{"formula": "Ti2Si2O7", "sg": "C2/m", "case": "no spin", "xc": "r2SCANh", "ΔEf [eV/atom]": -3.05}